Calculated properties

Li2HOCl [Pnma] / SevenNet-l3i5 (machine-learned potential) / mean atomic volume: 15.3 Å³ per atom
ordered In0.5Ga0.5Te [I4/mcm], under biaxial strain of +1.2% in the (001) plane / CHGNet 0.3.0 (machine-learned potential) (remark: without LO-TO splitting) / maximum zone-center phonon frequency (no LO-TO splitting): 155 cm^-1